Computed values

monoclinic BiYTl2S4 (space group P2/m) by vdW-DF3-opt2 -> formation energy -1.10 eV per atom